Task: estimate the r²SCAN result for cubic NiAs$_2$ (001) (8.7 Å thick film) (remark: doubtful: it includes the strain energy of another functional's geometry).
Answer: surface energy 0.78 J/m2

Task: estimate the r²SCAN result for La$_2$Ni$_2$In (101) (P4/mbm, No. 127) (6.9 Å thick film) (remark: doubtful: it includes the strain energy of another functional's geometry).
Answer: surface energy 1.10 J/m2